{"compound": "tetragonal MgCoGe", "space_group": "P4/nmm", "method": "MACE-MPA-0 (machine-learned potential)", "energy of formation [eV per atom]": -0.29}